GaInO3 (R32)
functional: DFT (PBE)
calculated bandgap: 1.70 eV
experiment: GaInO3 (β-Ga2O3 type, C2/m): band gap = 3.3 eV (approximate)

Mo2Se8TaW (Pmm2), Sb-on-Se substitution (next to 1 Mo and 2 W), 1 in 16
functional: GFN1-xTB (tight binding)
DOS near EF (about ±0.4 eV): 0.386 states/eV per atom

COW2(11-20) surface (P3m1), 5.9 Å film
functional: r2SCAN meta-GGA
calculated bandgap: 0.00 eV

Mo3S8W (Imm2), Fe-on-Mo substitution (site 1 of 2), 1 in 6
functional: r²SCAN+D3(BJ)
lattice constant a: 3.177 angstrom
unit-cell parameter b: 24.55 angstrom
lattice constant c: 5.485 angstrom
avg. dopant–NN distance (6 neighbors): 2.344 angstrom
volumetric strain based on volume per atom: -0.358 %

S4SnTi(110) surface (Imma), 5.0 Å film
functional: DFT (PBE)
remark: doubtful: it includes the strain energy of another functional's geometry
surface energy per unit area: 0.23 J/m2

antifluorite potassium sulfide(111) surface, 12.7 Å film
functional: HSE06@PBE
conduction band minimum below the vacuum level: 1.00 eV

F4MgZn(100) surface (Cmmm), 13.4 Å film
functional: HSE06@PBE
VBM depth below vacuum: 10.85 eV

HfTiO4 (hafnium titanate) (P-421m), (100) face, 7.0 Å film
functional: DFT-LDA
nearest-neighbor distance averaged over all atoms: 1.895 angstrom
separation of the film's two opposite outermost atomic planes: 6.639 angstrom
shortest interatomic contact: 1.802 angstrom